{"formula": "MgPd7As2Te2", "sg": "I4/mmm, no. 139", "case": "P_As, substituted fraction x = 1/4", "xc": "DFT-r2SCAN", "density of states within about 0.4 eV of the Fermi energy [states/eV per atom]": 0.390}
{"formula": "WB", "sg": "C2/c, no. 15", "case": "Se_B, substituted fraction x = 1/14", "xc": "r²SCAN+SOC", "density of states within about 0.4 eV of the Fermi energy [states/eV per atom]": 0.362}
{"formula": "CaCu2AlS4", "sg": "I-42m, no. 121", "xc": "DFT-r2SCAN", "density of states within about 0.4 eV of the Fermi energy [states/eV per atom]": 0.365}
{"formula": "PdGaAl", "sg": "I4mm, no. 107", "case": "Zn_Ga, substituted fraction x = 1/9", "xc": "MVS", "density of states within about 0.4 eV of the Fermi energy [states/eV per atom]": 0.226}
{"formula": "Hf4N3", "sg": "R3m", "xc": "DFT-PBEsol", "density of states within about 0.4 eV of the Fermi energy [states/eV per atom]": 0.428}
{"formula": "Ir2Ni4GaSi", "sg": "P-4m2, no. 115", "case": "In_Si, substituted fraction x = 1/4", "xc": "r²SCAN+rVV10", "density of states within about 0.4 eV of the Fermi energy [states/eV per atom]": 0.722, "spin polarization P close to the Fermi level [%]": -49.14, "total magnetization of the cell [μ_B]": 11.03, "highest spin magnetic moment among all atomic sites [μ_B]": 0.877}
{"formula": "Ag5ZnIn", "sg": "P4/mmm, no. 123", "case": "Si_In, substituted fraction x = 1/4", "xc": "DFT-HSE06", "density of states within about 0.4 eV of the Fermi energy [states/eV per atom]": 0.289}
{"formula": "L12-ordered CoPt3", "case": "Mg_Pt, substituted fraction x = 1/24", "xc": "DFT-r2SCAN", "density of states within about 0.4 eV of the Fermi energy [states/eV per atom]": 0.743, "spin polarization P close to the Fermi level [%]": -21.84, "highest spin magnetic moment among all atomic sites [μ_B]": 2.264}